Simulation summary

zincblende SiC, gold dopant on a silicon site, 3C polytype, charge -1, spin 1, about C3v symmetry by r2SCAN on HSE06 geometries (remark: the ground state is unsure) => net unpaired spin on all gold atoms combined 0.41 electrons, net unpaired spin on all carbon atoms combined 1.40 electrons, net unpaired spin on all silicon atoms combined 0.19 electrons